First-principles data

## C₈H₁₀CdCl₂N₄ in Pc
r2SCAN+rVV10 results
electron eff. mass (15° off the (100) normal): 3.0 m0
electron effective mass at 15° from the c axis: 3.2 m0
electron effective mass along the b axis: 14 m0